Calculated properties

PBE run on Au7Fe (Im-3m) finished: heat of formation = 0.13 eV atom⁻¹